DFT results

Formula & Symmetry & Theory & Computed energy band gap [eV] \\
\hline
SbGaSO6 & P312 & DFT (r2SCAN) & 1.9 \\